Calculated properties

crystal & symmetry & case & method & remark & result \\
\hline
α-cristobalite SiO2(101) with 4.9 single silanols per nm² & - & surface O atom (bonded to H, and to C of the adsorbate; accepting an H bond from O, donating an H bond to O; 0.8 Å above the adsorbate-free surface's top heavy atom) beside reacted C2F4 (turned into C2HF4O (with OH from the slab, on Si)), coverage 0.61 per nm² & r²SCAN on r²SCAN+rVV10 geometries & other products may be lower & Bader atomic charge q(O) in the electronic ground state -1.26 e; Bader charge on O in the core-hole state, including the charge of the hole -0.73 e \\
amorphous HfO2 with 6.7 OH per nm² & - & surface O atom (bonded to 3 Hf, and to In of the adsorbate; 2.5 Å below the adsorbate-free surface's top heavy atom) beside intact adsorbed InMe3, coverage 0.84 per nm² & r²SCAN on r²SCAN+rVV10 geometries & one small patch, and a learned potential made the glass & Bader atomic charge q(O) in the electronic ground state -1.36 e; Bader charge on O in the core-hole state, including the charge of the hole -0.84 e \\
IGZO (InGaZnO4) & P2/m, No. 10 & complex of a lithium-for-zinc substitution and a tin-for-indium substitution, Ga and Zn ordered in rows, charge 0, on the In site with 6 O at 2.17 to 2.23 Å & r2SCAN & - & net Bader charge of one oxygen atom located 1.0 Å from the centre of the defect -1.29 e; net Bader charge of one oxygen atom located 2.1 Å from the centre of the defect -1.32 e; average Bader charge of 2 O atoms 2.5 Å from the defect center -1.29 e; net Bader charge of one zinc atom located 2.9 Å from the centre of the defect 1.33 e; net Bader charge of one oxygen atom located 3.0 Å from the centre of the defect -1.29 e; average Bader charge of 3 O atoms 3.1 Å from the defect center -1.32 e \\
hydroxylated α-Al2O3(0001) (15.3 bridging OH/nm²) & - & O atom (in Cl3MoO; bonded to Mo) of the adsorbed product of the step O-H* + MoOCl4 → O-MoOCl3* + HCl, coverage 0.73 per nm² & r²SCAN on r²SCAN+rVV10 geometries & the product may have lower forms & Bader atomic charge q(O) in the electronic ground state -0.70 e \\